Relaxed structures from a DFT study of these cases:
- C on O's site with added H near the interface of amorphous SiO2 on amorphous InGaZnO4 (model 2)
- C on O's site near the interface of amorphous SiO2 on amorphous InGaZnO4 (model 2)

They can include metastable forms and reference structures, such as a clean host or a free molecule. Learned potentials proposed many of the starting structures, and made any amorphous part.

A periodic cell (CGa20HIn20O149Si35Zn20, charge +7), relaxed in HSE06:
246
Lattice="11 0 0 0 11 0 0 0 26.7144" pbc="T T T"
O 3.855 9.211 0.084
Zn 10.442 3.328 0.27
O 6.5 1.149 0.507
O 7.344 3.539 0.482
O 6.595 6.684 0.595
O 6.889 9.24 0.848
Zn 5.492 10.531 0.798
Zn 10.894 5.999 1.027
Zn 2.87 7.751 1.002
O 9.723 10.463 0.956
Ga 2.622 10.621 1.119
Zn 8.25 0.828 1.269
Zn 2.428 2.983 1.335
Zn 10.943 0.876 1.384
O 0.807 4.227 1.595
O 10.281 7.85 1.632
O 1.571 9.166 1.67
O 9.548 2.34 1.837
O 9.017 5.382 1.801
O 3.767 6.359 1.807
O 1.762 1.122 1.942
O 4.149 10.794 2.103
In 8.598 9.142 2.194
In 5.691 6.611 2.472
In 7.899 3.463 2.613
O 3.195 3.451 3.033
Ga 0.556 8.342 2.974
O 8.233 0.022 3.166
O 7.491 7.696 3.286
In 0.098 3.576 3.398
O 6.527 2.201 3.513
O 6.854 5.131 3.501
In 2.862 5.545 3.492
Ga 8.574 6.061 3.501
O 1.049 6.752 3.714
Zn 2.146 1.476 3.852
Zn 4.743 2.689 3.921
O 10.36 9.464 3.904
Ga 4.2 10.272 3.86
Zn 9.936 0.502 4.184
O 9.352 4.237 4.211
O 0.353 1.78 4.321
O 4.624 6.339 4.348
O 3.128 8.873 4.297
O 5.909 10.14 4.48
Ga 7.054 0.74 4.562
O 3.798 0.965 4.576
O 1.595 4.504 5.012
O 9.386 6.905 5.048
Zn 6.59 8.434 5.004
Ga 5.886 5.253 5.229
Ga 9.523 8.752 5.368
O 8.733 1.28 5.519
O 4.618 3.883 5.661
In 0.383 6.137 5.721
Ga 3.129 8.332 6.032
O 6.621 6.823 6.124
O 7.997 9.38 6.104
O 7.374 4.413 6.185
O 6.278 1.282 6.283
In 9.274 3.205 6.283
Ga 2.843 3.888 6.267
In 4.314 0.758 6.659
Ga 8.298 6.045 6.689
O 1.957 7.025 6.674
O 10.825 8.763 6.66
O 2.689 2.126 6.84
O 0.333 10.919 6.8
O 9.954 5.165 6.923
O 3.261 9.974 6.901
Zn 7.982 0.712 7.335
Zn 6.379 3.095 7.291
C 0.331 9.745 7.322
O 10.961 2.903 7.539
O 4.231 7.601 7.471
Ga 1.061 1.486 7.569
Ga 7.855 8.961 7.935
O 2.569 4.628 7.96
O 8.151 2.515 8.097
Zn 5.926 6.86 8.136
O 8.585 7.31 8.05
Ga 3.001 6.404 8.286
O 0.803 9.51 8.456
O 4.894 0.392 8.641
O 8.556 10.436 8.646
O 5.271 3.229 8.844
Zn 10.959 4.497 8.757
In 4.077 9.461 8.757
O 7.061 5.474 8.925
O 6.215 8.712 8.886
Zn 3.216 2.976 8.959
O 1.792 1.456 9.244
O 10.674 6.378 9.36
Ga 0.602 7.906 9.596
O 4.443 6.064 9.697
Ga 8.741 6.116 9.658
O 2.411 7.516 9.675
H 2.577 0.136 9.824
Ga 8.605 2.623 9.88
Ga 5.699 4.674 9.935
O 9.978 1.44 10.211
O 9.336 4.32 10.205
O 2.938 10.338 10.291
Zn 9.586 10.555 10.304
In 5.303 1.389 10.392
Ga 0.677 1.929 10.644
O 3.77 2.757 10.821
O 10.932 9.112 10.837
O 1.026 3.743 10.854
In 6.756 8.851 10.896
O 7.261 2.035 11.056
O 8.126 7.115 11.106
Ga 3.747 6.992 11.24
O 5.685 10.609 11.515
O 6.036 4.699 11.71
O 8.42 9.783 11.718
Ga 2.687 3.862 11.754
Zn 10.504 4.651 11.923
In 1.616 9.99 11.88
O 5.405 7.756 12.059
O 1.04 1.001 12.163
O 3.056 5.619 12.266
O 10.919 6.448 12.341
O 2.88 8.287 12.32
In 9.69 8.105 12.407
In 7.307 0.326 12.729
Zn 6.97 3.31 12.684
In 6.89 6.241 12.82
Zn 1.461 7.008 13.266
In 4.365 9.341 13.442
O 2.609 3.368 13.486
O 8.19 4.632 13.478
O 0.448 8.897 13.518
O 6.106 1.907 13.609
O 10.446 3.482 13.596
O 8.99 0.694 13.778
O 8.264 7.47 13.841
O 2.517 10.4 13.879
In 0.968 2.07 13.968
O 5.769 10.534 14.311
In 3.505 4.987 14.366
O 5.367 6.075 14.39
Si 9.263 4.051 14.595
Si 1.201 9.818 14.646
Si 5.613 1.062 14.925
O 0.187 0.047 14.963
O 2.214 6.507 15.058
Si 9.525 10.967 15.091
O 8.991 9.459 15.174
O 4.111 1.439 15.331
O 8.428 2.954 15.411
O 4.123 8.149 15.443
Si 8.239 8.063 15.37
O 9.896 5.057 15.693
Si 5.394 7.093 15.685
O 6.655 8.057 15.73
O 1.641 2.438 15.794
O 1.599 8.95 15.923
Si 2.62 7.72 16.091
O 6.616 1.252 16.161
Si 3.147 2.359 16.249
O 3.888 3.917 16.207
O 9.183 0.688 16.47
Si 8.075 1.848 16.541
O 8.975 7.266 16.518
O 5.096 6.15 16.933
Si 9.48 5.838 17.074
Si 4.716 4.662 17.47
O 2.792 7.414 17.624
O 3.179 1.895 17.762
O 6.035 3.839 17.757
O 8.291 5.089 17.853
O 8.16 2.449 18.013
O 10.664 6.136 18.11
O 0.748 0.75 18.43
Si 7.494 3.835 18.473
O 3.755 4.727 18.722
Si 2.013 1.711 18.866
Si 2.729 7.822 19.21
O 9.823 9.769 19.24
O 1.413 3.137 19.306
O 3.09 9.373 19.422
Si 10.866 10.987 19.568
Si 10.937 6.513 19.676
O 1.269 7.409 19.718
O 2.858 0.993 20.043
O 3.798 6.955 20.038
O 7.395 3.847 20.06
Si 3.833 5.36 20.224
O 9.998 1.07 20.43
O 9.791 7.406 20.39
O 0.092 5.114 20.483
Si 2.565 10.474 20.494
Si 9.329 8.937 20.578
O 0.974 10.321 20.558
Si 1.235 3.987 20.66
O 5.192 4.986 20.937
O 7.748 8.937 20.975
O 2.603 4.753 21.052
Si 6.607 4.398 21.343
Si 9.439 0.494 21.838
O 0.935 2.93 21.846
O 9.852 9.883 21.858
O 7.823 0.426 21.982
O 7.479 5.584 21.981
O 3.187 10.287 21.954
Si 7.297 9.892 22.219
O 5.705 9.787 22.288
O 6.359 3.216 22.417
Si 4.451 10.583 22.865
O 10.075 1.409 23.016
O 4.844 1.126 23.074
Si 0.446 2.23 23.176
O 9.61 4.837 23.345
Si 8.293 5.804 23.323
O 9.001 7.256 23.387
Si 5.498 2.503 23.536
O 7.837 9.524 23.74
O 1.482 1.213 23.951
O 4.213 3.4 24.07
O 0.419 3.391 24.341
O 0.945 5.972 24.272
Si 8.936 8.528 24.35
O 4.046 10.011 24.341
Si 10.778 4.855 24.406
O 7.384 5.486 24.613
O 10.364 9.089 24.801
O 6.439 2.325 24.874
O 3.166 7.484 24.869
Si 4.152 8.72 25.243
Si 2.109 6.347 25.315
O 5.688 8.217 25.328
Si 1.423 1.257 25.546
Si 3.635 3.571 25.533
O 2.893 4.983 25.774
O 8.308 7.927 25.819
O 10.157 4.981 25.986
O 2.568 2.39 26.091
O 1.716 10.785 26.218
O 0.058 1.685 26.3
Si 6.258 2.567 26.444
Si 6.82 8.053 26.436
In 8.051 5.385 26.477
O 1.348 7.002 26.64
In 0.075 9.099 26.634
O 4.793 3.288 26.671

A periodic cell (CGa20HIn20O149Si35Zn20, charge +5), relaxed in HSE06:
246
Lattice="11 0 0 0 11 0 0 0 26.7144" pbc="T T T"
O 4.875 3.318 0.004
O 3.878 9.22 0.136
Zn 10.591 3.424 0.307
O 7.432 3.668 0.518
O 6.629 1.242 0.562
O 6.816 6.738 0.631
Zn 5.643 10.585 0.801
O 7.03 9.305 0.907
O 9.803 10.533 0.97
Ga 2.695 10.593 1.104
Zn 2.846 7.732 1.164
Zn 0.06 0.883 1.342
O 10.116 7.826 1.337
Zn 8.35 0.819 1.352
Zn 2.517 2.958 1.357
Zn 0.182 6.2 1.456
O 0.939 4.2 1.632
O 3.995 6.382 1.738
O 1.642 9.23 1.798
O 1.859 1.138 1.95
O 9.655 2.396 1.897
O 9.193 5.336 1.961
O 4.266 10.894 2.052
In 8.881 9.137 2.333
In 5.867 6.65 2.488
In 7.972 3.531 2.627
O 1.356 6.764 3.007
O 3.285 3.425 3.081
O 8.351 0.022 3.238
In 0.048 3.525 3.34
O 7.616 7.709 3.337
In 2.995 5.524 3.401
O 6.636 2.223 3.561
O 6.983 5.168 3.584
Ga 8.728 6.101 3.637
Ga 1.263 8.556 3.557
Zn 2.238 1.561 3.845
Ga 4.359 10.361 3.779
Zn 4.859 2.726 3.974
O 10.598 9.527 3.963
Zn 10.079 0.469 4.304
O 4.723 6.342 4.306
O 3.075 9.141 4.279
O 0.458 1.83 4.397
O 9.448 4.243 4.36
Ga 7.167 0.746 4.585
O 3.892 0.987 4.578
O 5.99 10.15 4.556
O 9.674 6.995 5.002
Zn 6.92 8.491 5.019
O 1.706 4.723 5.098
Ga 5.932 5.302 5.261
O 1.17 7.981 5.471
O 8.787 1.318 5.562
Ga 10.066 8.77 5.618
O 4.674 3.871 5.69
In 0.322 6.066 5.934
Ga 2.849 8.524 6.047
O 8.305 9.346 6.102
In 9.241 3.268 6.323
Ga 2.904 3.924 6.274
O 7.283 4.421 6.274
O 6.642 6.9 6.255
O 6.306 1.239 6.357
In 4.342 0.702 6.619
O 0.255 10.982 6.703
O 2.656 2.114 6.772
O 3.673 7.164 6.957
O 9.751 5.155 7.1
C 0.062 9.774 7.114
O 3.259 9.975 7.136
Ga 8.068 5.982 7.185
Zn 8.062 0.706 7.321
Zn 6.344 3.062 7.314
Ga 1.019 1.534 7.484
O 10.989 2.989 7.587
Zn 5.389 7.312 7.794
O 1.021 6.483 7.869
Ga 7.995 8.916 7.892
O 2.747 4.491 8.036
O 8.153 2.516 8.121
O 8.933 7.407 8.228
O 0.574 9.372 8.19
Ga 2.839 6.338 8.407
Zn 0.155 4.699 8.644
O 4.407 0.949 8.706
O 6.312 8.695 8.665
O 8.365 10.485 8.734
Zn 3.36 2.802 8.823
O 7.219 5.592 8.865
O 5.407 3.397 8.982
O 1.604 1.05 9.181
In 3.04 10.423 9.165
Ga 0.437 7.668 9.354
O 4.503 6.329 9.528
Ga 5.755 4.985 9.84
O 2.324 7.606 9.771
Ga 8.655 2.596 9.874
Ga 8.738 5.992 9.893
O 10.578 6.133 9.946
H 6.738 10.873 10.014
O 9.953 1.347 10.193
Zn 9.575 10.445 10.238
In 5.335 1.778 10.445
Ga 0.663 1.821 10.606
O 8.993 4.227 10.617
In 6.639 8.631 10.689
O 10.85 8.974 10.705
O 6.069 10.763 10.721
O 3.517 2.62 10.769
O 0.918 3.657 10.784
O 7.335 2.006 11.083
O 3.261 10.177 11.131
O 7.95 7.028 11.225
Ga 3.525 7.142 11.207
O 6.035 4.769 11.627
O 8.293 9.663 11.626
Ga 2.575 3.868 11.656
Zn 10.454 4.623 11.919
In 1.378 9.882 11.924
O 5.178 7.916 11.972
O 3.184 5.541 12.082
O 0.876 0.942 12.186
In 9.534 8.054 12.4
Zn 7.13 3.391 12.522
In 7.315 0.293 12.559
O 2.549 8.061 12.57
O 10.633 6.34 12.729
In 6.751 6.251 12.907
O 6.066 1.96 13.342
In 4.04 9.373 13.277
O 2.398 3.47 13.417
Zn 1.16 7.015 13.508
O 0.176 8.983 13.543
O 10.275 3.396 13.607
O 8.027 4.661 13.667
O 8.793 0.434 13.893
O 8.07 7.55 13.895
O 5.547 10.623 13.879
In 0.859 2.057 13.952
O 2.297 10.409 13.973
In 3.396 5.057 14.245
O 5.206 6.221 14.376
Si 5.491 1.121 14.622
Si 9.179 4.023 14.658
Si 0.987 9.826 14.708
O 0.017 0.056 15.116
O 4.022 1.577 15.077
O 2.108 6.45 15.156
Si 9.372 10.826 15.239
O 3.921 8.255 15.446
O 8.403 2.907 15.517
Si 8.064 8 15.464
O 9.03 9.273 15.487
O 9.91 5.01 15.722
Si 5.213 7.244 15.674
O 1.588 2.483 15.751
O 6.471 8.216 15.755
O 6.463 1.196 15.897
O 1.342 8.854 15.924
Si 3.117 2.42 16.132
Si 2.471 7.728 16.12
O 3.841 3.983 16.151
Si 7.859 1.76 16.515
O 8.937 0.577 16.571
O 8.527 6.958 16.569
O 4.908 6.281 16.907
Si 9.45 5.744 17.109
Si 4.71 4.744 17.384
O 6.149 4.095 17.482
O 3.219 1.858 17.615
O 2.676 7.482 17.657
O 7.755 2.249 18.031
O 8.589 4.772 18.044
O 10.633 6.328 18.034
O 0.815 0.727 18.386
Si 7.417 3.76 18.451
Si 2.093 1.695 18.77
O 3.939 4.651 18.765
O 1.492 3.124 19.209
Si 2.708 7.839 19.247
O 9.931 9.752 19.226
O 3.11 9.372 19.49
Si 10.929 0.007 19.552
Si 10.924 6.538 19.636
O 1.264 7.416 19.793
O 2.973 1.007 19.939
O 7.122 3.835 20.005
O 3.818 6.943 19.974
Si 3.873 5.361 20.238
O 0.083 5.072 20.32
O 10.019 1.092 20.362
O 9.784 7.407 20.388
Si 2.634 10.538 20.515
Si 1.244 3.969 20.563
Si 9.368 8.957 20.564
O 1.039 10.437 20.595
O 7.781 9.004 20.928
O 2.579 4.776 20.973
O 5.145 5.085 21.142
Si 6.571 4.416 21.394
O 0.973 2.901 21.748
Si 9.487 0.535 21.794
O 9.898 9.921 21.82
O 7.871 0.484 21.924
O 7.569 5.522 21.98
O 3.246 10.417 21.98
Si 7.337 9.955 22.186
O 5.744 9.85 22.254
O 6.384 3.202 22.435
Si 4.511 10.61 22.924
O 10.141 1.444 22.96
Si 0.524 2.254 23.132
O 4.925 1.134 23.216
O 9.773 4.956 23.273
Si 8.397 5.833 23.314
O 8.995 7.339 23.302
Si 5.572 2.533 23.617
O 7.895 9.609 23.692
O 1.539 1.236 23.934
O 4.299 3.452 24.119
O 0.531 3.437 24.252
O 1.074 6.005 24.279
Si 8.992 8.595 24.3
Si 10.893 4.899 24.391
O 4.106 9.971 24.358
O 7.574 5.483 24.645
O 10.423 9.148 24.754
O 6.546 2.401 24.928
O 3.3 7.458 24.881
Si 4.22 8.715 25.322
Si 2.201 6.377 25.365
O 5.771 8.277 25.431
Si 1.492 1.283 25.54
Si 3.713 3.6 25.586
O 8.367 8.001 25.742
O 2.95 4.992 25.838
O 10.271 4.98 25.941
O 2.665 2.391 26.085
O 1.761 10.819 26.22
O 0.143 1.772 26.285
Si 6.374 2.66 26.502
In 8.295 5.507 26.529
Si 6.954 8.129 26.495
O 1.442 7.065 26.649
In 0.048 9.035 26.649

A periodic cell (CGa20HIn20O149Si35Zn20, charge +4, net moment 1 μB), relaxed in HSE06:
246
Lattice="11 0 0 0 11 0 0 0 26.7144" pbc="T T T"
O 6.897 1.323 0.055
O 3.521 9.099 0.113
O 7.26 3.776 0.512
Zn 10.787 3.537 0.592
O 6.685 6.809 0.652
O 9.584 10.561 0.681
Zn 5.729 0.013 0.776
O 6.692 9.385 0.797
Ga 2.51 10.495 1.113
Zn 2.625 7.618 1.174
O 9.809 7.971 1.252
Zn 2.503 2.511 1.709
O 3.893 6.316 1.666
O 4.153 0.109 1.825
O 1.524 9.172 1.936
Zn 10.475 0.676 2.013
O 1.158 4.035 1.976
O 9.058 5.387 1.953
O 9.8 2.53 2.051
In 8.441 9.307 2.051
O 1.5 0.883 2.225
Zn 10.736 6.624 2.167
In 5.68 6.714 2.491
In 7.999 3.515 2.588
O 3.637 3.335 2.971
In 2.839 5.223 3.086
O 1.434 6.802 3.062
O 7.398 7.796 3.223
O 9 10.92 3.299
O 6.704 2.224 3.541
O 6.819 5.176 3.539
Ga 4.605 10.442 3.518
In 0.112 3.337 3.618
Ga 8.433 6.204 3.587
Ga 1.694 8.557 3.706
O 6.409 10.381 3.744
O 3.541 8.976 3.952
Zn 1.965 0.634 4.128
Zn 4.869 2.554 4.174
O 9.949 7.003 4.151
Ga 7.474 0.798 4.403
O 9.364 4.111 4.357
O 4.526 6.428 4.37
O 3.863 0.739 4.661
O 0.865 9.972 4.786
O 0.64 1.799 4.91
O 1.611 4.643 4.927
Zn 9.998 10.672 4.947
Zn 7.098 8.74 4.958
Ga 5.886 5.345 5.253
In 0.273 6.216 5.455
Ga 3.944 7.878 5.53
O 8.88 1.26 5.624
O 1.826 7.685 5.588
O 4.646 3.969 5.688
O 8.689 9.488 5.833
O 6.936 6.807 5.89
O 5.421 9.077 5.992
O 6.335 1.127 6.242
In 9.072 3.302 6.293
Ga 2.895 4.215 6.25
O 7.216 4.337 6.326
Ga 1.317 9.307 6.528
In 4.642 10.99 6.542
Ga 0.958 1.975 6.713
O 9.803 5.495 6.828
O 2.692 2.506 6.934
O 4.33 6.797 7.039
O 3.066 9.596 7.026
Zn 6.213 2.911 7.236
Ga 7.984 5.936 7.181
O 0.85 0.183 7.337
Zn 7.997 0.628 7.34
O 10.79 3.088 7.491
Zn 6.016 7.878 7.513
Ga 9.077 8.919 7.501
O 10.944 8.561 7.621
O 2.087 5.177 7.674
O 8.052 2.433 8.15
O 8.061 7.574 8.181
Zn 0.185 4.81 8.269
Ga 3.203 6.454 8.404
O 4.438 0.566 8.591
O 8.496 10.279 8.6
C 1.16 0.151 8.656
Zn 3.366 2.364 8.737
O 5.25 3.248 8.859
O 7.3 5.298 8.916
O 5.369 8.674 9.133
In 3.519 9.663 9.13
O 1.469 1.316 9.196
O 2.236 7.81 9.211
H 0.539 10.469 9.228
Ga 0.394 7.817 9.317
O 10.508 6.225 9.436
Ga 5.733 4.745 9.804
O 4.268 5.953 9.842
Ga 8.508 2.585 9.909
Ga 8.74 5.828 9.975
O 9.84 1.373 10.265
Zn 9.447 10.501 10.259
In 5.254 1.314 10.418
In 6.777 8.73 10.588
O 10.887 9.04 10.633
Ga 0.501 1.918 10.715
O 3.595 2.519 10.695
O 9.13 4.151 10.665
O 0.988 3.646 10.996
O 3.233 10.404 11.018
O 7.173 1.953 11.087
O 8.073 7.027 11.19
O 5.815 10.549 11.399
Ga 3.95 6.82 11.48
O 6.043 4.748 11.619
Ga 2.703 3.686 11.732
O 8.373 9.652 11.664
In 1.44 9.923 11.842
Zn 10.509 4.535 12.06
O 5.469 7.767 12.062
O 0.812 0.918 12.2
O 2.793 8.064 12.246
O 3.103 5.422 12.325
O 10.856 6.367 12.414
In 9.633 8.029 12.393
Zn 6.915 3.3 12.609
In 7.299 0.241 12.704
In 4.285 9.624 12.798
In 6.857 6.232 12.898
Zn 1.451 6.941 13.233
O 0.352 8.885 13.445
O 2.618 3.197 13.484
O 6.077 1.883 13.595
O 8.062 4.565 13.606
O 10.355 3.387 13.724
O 2.436 10.329 13.826
O 8.915 0.53 13.852
O 8.289 7.394 13.919
In 0.922 1.983 13.989
O 5.618 10.492 14.147
In 3.433 4.887 14.378
O 5.275 6.052 14.386
Si 1.151 9.75 14.607
Si 9.152 3.965 14.685
Si 5.544 0.977 14.851
O 0.143 10.969 15.013
O 2.145 6.407 15.072
Si 9.488 10.855 15.173
O 4.066 1.385 15.33
O 9.009 9.338 15.346
Si 8.18 7.974 15.442
O 8.323 2.871 15.513
O 4.027 8.083 15.569
Si 5.301 7.085 15.678
O 6.583 8.033 15.706
O 1.603 2.407 15.809
O 9.796 4.966 15.788
O 1.477 8.832 15.865
O 6.554 1.063 16.107
Si 2.542 7.643 16.095
Si 3.115 2.308 16.245
O 3.869 3.857 16.211
O 9.135 0.618 16.531
Si 7.961 1.716 16.577
O 8.782 7.129 16.642
O 5.122 6.084 16.929
Si 9.356 5.721 17.168
Si 4.656 4.64 17.479
O 2.613 7.382 17.658
O 3.134 1.866 17.768
O 5.899 3.756 17.901
O 8.217 4.903 17.95
O 7.949 2.267 18.077
O 10.533 6.048 18.207
O 0.697 0.727 18.423
Si 7.375 3.684 18.572
O 3.608 4.785 18.66
Si 1.953 1.704 18.857
Si 2.56 7.843 19.22
O 9.777 9.735 19.231
O 1.345 3.131 19.295
O 2.969 9.383 19.456
Si 10.796 10.976 19.557
Si 10.829 6.494 19.747
O 1.086 7.492 19.737
O 2.796 1.003 20.045
O 3.588 6.97 20.082
O 7.342 3.719 20.169
Si 3.767 5.382 20.17
O 9.906 1.08 20.366
O 9.647 7.381 20.427
Si 2.481 10.5 20.534
O 0.128 5.122 20.572
Si 9.218 8.936 20.569
O 0.886 10.369 20.598
Si 1.234 3.941 20.69
O 5.253 5.178 20.671
O 7.623 9.004 20.911
O 2.655 4.636 21.059
Si 6.452 4.375 21.346
Si 9.337 0.53 21.78
O 0.938 2.817 21.818
O 9.733 9.915 21.821
O 7.716 0.502 21.872
O 3.074 10.37 22.006
Si 7.159 9.98 22.145
O 7.323 5.415 22.178
O 5.568 9.879 22.234
O 5.788 3.223 22.251
O 9.977 1.438 22.963
Si 4.326 10.576 22.968
Si 0.394 2.199 23.181
O 8.77 7.339 23.302
O 4.76 1.079 23.35
O 9.569 4.924 23.396
Si 8.211 5.822 23.44
Si 5.215 2.591 23.584
O 7.716 9.663 23.655
O 1.302 1.153 24.064
O 3.877 3.334 24.188
O 0.407 3.404 24.259
O 0.885 5.955 24.293
Si 8.788 8.622 24.27
O 3.884 9.905 24.368
Si 10.729 4.835 24.475
O 6.372 2.763 24.732
O 10.218 9.19 24.69
O 7.453 5.576 24.822
O 3.122 7.347 24.817
Si 3.96 8.637 25.328
Si 1.996 6.341 25.39
O 5.512 8.203 25.393
Si 1.132 1.259 25.667
Si 3.405 3.501 25.707
O 8.137 8.128 25.718
O 2.701 4.937 25.938
O 10.185 4.864 26.032
O 10.697 1.807 26.234
O 2.319 2.33 26.282
Si 6.295 2.816 26.341
O 1.419 10.805 26.347
Zn 8.858 1.01 26.421
Si 6.701 8.142 26.439
O 1.24 7.145 26.598
In 10.926 9.009 26.567
O 4.702 3.133 26.674
In 8.279 5.602 26.66

A periodic cell (CGa20HIn20O149Si35Zn20, charge +3), relaxed in HSE06:
246
Lattice="11 0 0 0 11 0 0 0 26.7144" pbc="T T T"
O 3.624 9.01 0.069
Zn 9.082 1.125 0.162
O 7.045 1.406 0.154
Zn 10.843 3.487 0.493
O 7.286 3.888 0.509
O 6.767 6.842 0.698
Zn 5.925 0.059 0.822
O 6.853 9.4 0.862
Ga 2.636 10.46 0.996
O 9.789 10.524 0.954
Zn 2.777 7.507 1.083
O 9.853 7.834 1.266
Zn 2.514 2.5 1.599
O 4.001 6.195 1.67
O 1.557 9.095 1.701
O 4.297 10.993 1.74
O 9.684 2.422 1.824
O 1.142 4.029 1.923
O 9.126 5.323 2.016
O 1.711 0.812 2.05
Zn 10.795 6.526 2.236
In 8.563 9.181 2.185
Zn 10.676 0.638 2.343
In 7.96 3.436 2.518
In 5.782 6.614 2.525
O 3.578 3.223 2.992
O 1.521 6.75 3.034
In 2.888 5.146 3.086
O 6.73 2.014 3.374
O 7.5 7.646 3.395
Ga 4.636 10.267 3.424
In 0.029 3.432 3.542
Ga 1.752 8.554 3.476
O 9.046 10.707 3.545
O 6.829 5.07 3.622
Ga 8.542 5.998 3.725
O 3.635 8.725 3.667
O 6.424 10.203 3.77
Zn 4.943 2.379 4.037
Zn 2.051 0.831 4.053
O 0.273 1.556 4.231
Ga 7.517 0.63 4.306
O 9.238 4.038 4.322
O 10.072 6.798 4.335
O 4.534 6.236 4.359
O 1.11 10.016 4.436
O 3.934 0.608 4.478
O 1.614 4.487 4.97
Zn 6.894 8.673 5.05
Zn 10.189 0.095 5.118
Ga 5.811 5.18 5.318
Ga 3.815 7.687 5.364
O 8.676 1.285 5.638
O 4.637 3.653 5.614
O 1.839 7.81 5.56
In 0.421 6.124 5.706
O 5.041 9.004 5.965
Ga 2.821 3.489 6.065
O 6.806 6.835 6.158
Ga 1.43 9.558 6.198
O 8.111 9.681 6.249
O 6.12 1.107 6.301
In 9.056 3.212 6.314
O 2.442 1.687 6.371
O 7.128 4.306 6.392
In 4.351 0.117 6.532
O 9.715 5.218 6.893
O 4.114 6.57 6.912
O 0.118 10.715 6.87
Ga 7.964 5.858 7.238
Zn 7.734 0.529 7.295
Zn 6.116 2.837 7.264
O 2.805 9.887 7.318
Ga 0.903 1.364 7.41
O 10.889 2.882 7.373
Zn 5.573 7.731 7.471
O 1.294 6.163 7.743
Ga 8.476 8.935 7.785
O 2.777 3.983 7.854
O 8.052 2.347 8.138
Ga 3.133 5.769 8.183
Zn 0.064 4.54 8.342
O 8.842 7.311 8.297
O 4.43 0.627 8.678
Zn 3.259 2.377 8.886
H 0.876 9.942 8.87
O 5.458 3.152 9.044
O 7.162 5.548 8.951
O 8.067 10.183 9.028
O 1.559 1.27 9.136
O 5.447 8.683 9.069
Ga 0.733 7.207 9.172
In 3.621 9.708 9.239
C 0.408 9.126 9.438
O 4.15 5.808 9.74
O 10.605 5.903 9.747
O 2.486 7.785 9.725
Ga 8.466 2.674 9.886
Ga 5.699 4.771 9.851
Ga 8.709 6.005 9.947
O 9.901 1.539 10.146
In 5.295 1.427 10.452
Zn 9.223 10.847 10.457
Ga 0.633 1.96 10.559
In 6.789 8.895 10.609
O 10.93 9.458 10.551
O 8.895 4.263 10.7
O 3.614 2.6 10.827
O 0.982 3.729 10.926
O 3.302 10.508 11.096
O 7.268 1.941 11.152
Ga 3.63 7.07 11.175
O 8.04 7.18 11.218
O 5.844 10.62 11.455
Ga 2.692 3.875 11.689
O 5.972 4.784 11.664
O 8.432 9.765 11.83
Zn 10.49 4.702 11.878
O 5.304 7.844 11.889
In 1.54 10.194 12.018
O 0.78 1.114 12.189
O 2.973 5.657 12.228
O 2.722 8.276 12.422
O 10.781 6.523 12.497
Zn 6.996 3.395 12.572
In 9.516 8.115 12.607
In 7.271 0.352 12.801
In 6.69 6.345 12.83
In 4.319 9.654 12.865
Zn 1.412 7.075 13.248
O 0.271 9.122 13.436
O 2.567 3.434 13.464
O 6.053 2.017 13.575
O 10.305 3.613 13.649
O 7.963 4.721 13.642
O 8.9 0.742 13.9
In 0.856 2.233 13.934
O 8.069 7.49 13.982
O 2.384 10.513 13.977
O 5.583 10.635 14.207
In 3.413 5.098 14.309
O 5.21 6.264 14.411
Si 9.119 4.15 14.651
Si 1.066 9.908 14.679
Si 5.489 1.159 14.842
O 0.067 0.108 15.121
O 2.085 6.525 15.089
O 8.899 9.475 15.243
Si 9.423 10.999 15.206
O 4.002 1.583 15.256
O 8.403 3.004 15.525
Si 8.06 8.127 15.485
O 3.933 8.249 15.609
O 9.758 5.178 15.74
Si 5.214 7.261 15.732
O 1.529 2.573 15.773
O 6.487 8.219 15.84
O 1.347 8.91 15.891
O 6.479 1.311 16.108
Si 2.452 7.758 16.114
Si 3.049 2.483 16.19
O 3.801 4.03 16.193
O 8.995 0.681 16.583
Si 7.924 1.882 16.577
O 8.764 7.331 16.663
O 5.028 6.241 16.96
Si 9.346 5.902 17.14
Si 4.612 4.766 17.467
O 3.101 1.971 17.691
O 2.54 7.46 17.67
O 5.904 3.921 17.825
O 8.205 5.088 17.919
O 7.943 2.448 18.072
O 10.546 6.189 18.167
O 0.71 0.791 18.42
Si 7.361 3.869 18.537
O 3.637 4.834 18.713
Si 1.97 1.776 18.822
Si 2.558 7.906 19.236
O 9.854 9.77 19.242
O 1.363 3.198 19.272
O 2.963 9.448 19.446
Si 10.829 0.045 19.574
Si 10.834 6.548 19.733
O 1.112 7.52 19.805
O 2.861 1.077 19.975
O 7.322 3.922 20.128
O 3.631 7.046 20.058
Si 3.76 5.456 20.215
O 9.896 1.121 20.364
O 9.66 7.422 20.428
O 0.075 5.143 20.511
Si 2.534 10.595 20.519
Si 9.271 8.983 20.579
O 0.939 10.5 20.631
Si 1.212 3.998 20.668
O 5.194 5.23 20.839
O 7.681 9.041 20.922
O 2.592 4.752 21.063
Si 6.477 4.461 21.39
Si 9.371 0.568 21.799
O 0.94 2.861 21.78
O 9.794 9.957 21.824
O 7.755 0.515 21.915
O 3.181 10.469 21.964
O 5.947 3.205 22.247
O 7.35 5.495 22.229
Si 7.233 9.981 22.19
O 5.645 9.84 22.259
O 10.027 1.475 22.96
Si 4.414 10.581 22.966
Si 0.445 2.23 23.162
O 8.887 7.364 23.35
O 4.901 1.062 23.368
O 9.634 4.943 23.369
Si 8.289 5.858 23.475
Si 5.363 2.577 23.581
O 7.817 9.661 23.684
O 1.399 1.187 23.982
O 4.021 3.338 24.14
O 0.469 3.427 24.24
O 0.98 5.955 24.22
Si 8.896 8.641 24.332
O 3.939 9.869 24.328
Si 10.803 4.863 24.445
O 6.503 2.745 24.74
O 3.272 7.293 24.75
O 10.315 9.2 24.791
O 7.564 5.598 24.867
Si 2.103 6.321 25.316
Si 4.074 8.6 25.285
O 5.649 8.249 25.396
Si 1.259 1.224 25.597
Si 3.521 3.49 25.653
O 8.233 8.123 25.762
O 2.801 4.916 25.867
O 10.273 4.902 26.006
O 10.854 1.777 26.192
O 2.443 2.317 26.197
O 1.587 10.762 26.201
Si 6.405 2.848 26.345
O 1.361 7.096 26.532
Si 6.801 8.178 26.488
O 4.8 3.135 26.643
In 8.414 5.691 26.707
In 0.044 9.005 26.679
